First-principles data

DFT-PBEsol gives trigonal ordered W0.5Mo0.5N [P3m1] a volume per atom of 12 A^3/atom.

PET-OMat-S (machine-learned potential) predicts that rhombohedral ordered Mg0.25Cd0.75S0.25Se0.75 [R3m] (under biaxial strain of +2% in the (0001) plane) (remark: without LO-TO splitting) has an ω_max(Γ) of 286 cm-1.